First-principles data

Formula & Space group & Case & Functional & Remark & Result \\
\hline
Ru(0001) slab with an ordered (2×2) overlayer of O adatoms in threefold hcp positions (¼ monolayer) & - & F atom (bonded to C, and to Ru of the surface) of intact adsorbed CH3F, adsorbate coverage of 0.99 per nm² & r2SCAN+rVV10 & - & r(F-C) 1.42 Å; length of the F-Ru bond to the substrate 2.33 Å; height above the topmost non-hydrogen atom of the adsorbate-free surface 1.1 Å \\
InF3(01-12) slab & - & reaction In(OH)2* + F* + H2O(g) → In(OH)3* + HF(g) at a top In atom (originally bonded to 6 F), A = 1.17 nm² per surface cell & HSE06-D3(BJ)//r2SCAN+rVV10 & not checked against measurements & reaction energy of the ligand uptake step 0.06 eV \\
amorphous HfO2 surface at a coverage of 6.7 OH per nm² & - & C atom (bonded to 3 H and O; one of 4 alike) of intact adsorbed Ti(OMe)4, adsorbate coverage of 0.84 per nm² & r2SCAN ΔSCF on r2SCAN+rVV10 geometries & its lab check passed, but had no case like this; one small patch, and a learned potential made the glass; a bond of the surface opens & C 1s core-level binding energy (CLBE, from the surface's pre-adsorption vacuum level, aligned to one measured peak) 290.62 eV \\
restructured form of amorphous SiO2 with F & - & one impact of a neutral 50 eV Ar atom, incident 30° off normal, on a line 1.24 Å from O 2.6 Å below the top and 1.90 Å from Si 4.0 Å below the top, slab at 0 K, depth measured down from the highest host atom, negative above it & r2SCAN molecular dynamics & the slab is thin for this impact; one trajectory, not a mean; a learned potential made the glass & projectile depth at 26.2 fs 1.65 Å; projectile depth at 29.8 fs 2.09 Å; projectile depth at 45 fs 3.82 Å; projectile depth at 65.4 fs 5.97 Å; projectile depth at 94.7 fs 8.88 Å; projectile depth at 117.7 fs 11.26 Å \\
zinc-blende SiGe & F-43m & Au on Si's site, an ordered alloy, charge 0, spin 1/2, about Cs symmetry, nucleus: Au with 4 Ge at 2.43 to 2.51 Å, part of the defect, 2.5 Å from the atom with the most spin & r2SCAN on HSE06 geometries & transition-metal guests' couplings missed their lab check; not the lowest state that a search found; the ground state is unsure; sensitive to the k-mesh; rough, as it's sensitive to the k-mesh; the orbital term is left out, and may be large & isotropic part of the ¹⁹⁷Au hyperfine tensor -36.1 MHz; gold-197 anisotropic hf parameter b (A∥ = a + 2b) -16.4 MHz \\
MgO & Fm-3m & Al–vacancy defect pair (AlMg–VMg), charge 0, spin 1/2, about Cs symmetry, nucleus: O with 5 Mg at 2.00 to 2.07 Å, 3.05 Å from the atom with the most spin, mean of 2 alike & DD-PBE0 on HSE06 geometries & HSE06, which gave the structure, may spread the hole too far; its structure isn't quite that of the measured centre & isotropic hyperfine parameter a for ¹⁷O -3.62 MHz; A_dip(¹⁷O) (A∥ = A_iso + 2A_dip) -4.25 MHz; electric quadrupole interaction constant eQV_zz/h of O-17 1.13 MHz; Voronoi spin population of the atom 0.023 electrons \\
α-Al$_2$O$_3$ & #167 & substitutional Bi on the Al site, charge -1, spin 1/2, about C3 symmetry, nucleus: Al with 6 O at 1.85 to 2.00 Å, 4.65 Å from the atom with the most spin, mean of 3 alike & r2SCAN on HSE06 geometries & - & quadrupole coupling constant CQ(²⁷Al) 2.60 MHz; Voronoi spin population of the atom 0.003 electrons \\
Si(001)-(2×1) with SB steps lacking rebonded edge atoms and H passivation away from the reaction site & - & reaction SiCl3* + H* → SiCl2* + HCl(g) (elimination from an adsorbed fragment; the group's Cl leaves with the other site's H) at two neighbouring atoms of a step's edge (Si-SiCl3 and Si-H), lateral cell area of 4.73 nm² & RPBE//r2SCAN+rVV10 & not checked against measurements; a lower path may exist; the path's product lies well above the lowest & Ea,rev (from adsorbed products) 0.53 eV \\
surface reaction N2O* → N2* + O* over Ir(111) at a Me-amd coverage of 2.5 per nm² & - & 1.61 nm² cell, Me-amd: N,N'-dimethylacetamidinate & rev-vdW-DF2 & not checked against measurements & ΔE_rxn (species adsorbed separately) -1.85 eV \\
β-Si3N4(0001) (NH2: 6.0 nm⁻², NH: 6.0 nm⁻²) & - & etch step (*N)2(*NH)Si(SH) + HCl(g) → (*N)2(*NH)SiCl + H2S(g) (HCl replacing SH), 1.50 nm² slab model & r2SCAN+rVV10 & a proton is already shared or passed in the adsorbed state & ZPE correction to E_ads (before reaction) 0.15 eV \\
freestanding (101)-oriented tetragonal Hf0.5Zr0.5O2 (P42/nmc) thin film with a thickness of 5 cation layers & - & Miller indices for a 3.6 × 3.6 × 5.2 Å cell, alternating Hf and Zr planes, 1 × (3 O → 2 N) per face per 45 Å² cell & r2SCAN+rVV10 & not checked against measurements; the bare film is only metastable; it may have no barrier to the lower form; only metastable & energy of the substituted film plus released H2O minus that of the bare film plus consumed NH3, per 3 O replaced by 2 N 5.125 eV; ionization potential change ΔI compared with the bare slab (bulk valence band top to vacuum level, both faces averaged) -0.36 eV \\
amorphous Ga2O3 & - & reaction Ga-O + HCl → Ga-Cl + H-O of one molecule with one Ga-O bond, at one 2.01 Å bond picked as typical, with the attacked Ga bonded to 6 O, and the leaving O to 3 Ga at angles of 107° and 131° to the bond, before the molecule comes & r2SCAN+rVV10 & a learned potential made the glass & attacked-Ga Bader charge 2.02 e; partial charge (Bader) on the leaving O -1.30 e \\
4H-SiC & P63mc & Ge–vacancy defect pair (GeSi–VSi), Si(h)–Si(h) pair, M = 2 μB (q = 0), M = 3 μB (q = -1), metastable at q = 0 & DD-r2SCAN & the same atoms are lower as another defect; may be a broken-symmetry spin state; the pair isn't bound at some charges & E(0/-) - E_VBM 1.47 eV; E_CBM - E(0/-) 2.04 eV \\
Ga-Zn-O in the amorphous phase (Ga:Zn at. ratio 5:1) & - & O atom (bonded to 3 Ga at 1.83 to 2.02 Å), sample 5, generated by quenching, no defect introduced & r2SCAN with semicore states & such values missed their lab check; a learned potential made the glass & ¹⁷O NMR quadrupolar coupling parameter C_Q 5.78 MHz \\
otherwise clean GaAs(111)A-2×2 & - & reaction Cl* + H* → HCl(g) (recombinative desorption) at two bonded surface atoms (Ga-Cl and As-H), 1.66 nm² cell & transition-state theory on RPBE//r2SCAN+rVV10 & r2SCAN+rVV10 missed its lab check on barriers & lg(k/s⁻¹) at 400 °C 5.9; lg(k/s⁻¹) at 550 °C 7.2; lg(k/s⁻¹) at 700 °C 8.2 \\
polar o-phase ZrO2 (Pca21, No. 29) with S at an anion-site fraction of 1.56% & - & σ = 0, Zr32O63S cell, lowest unconstrained +P → −P path found for 32 f.u. & r2SCAN+rVV10 & not checked against measurements; its saddle is one of uniform reversal & polarization reversal barrier 43.6 meV per formula unit \\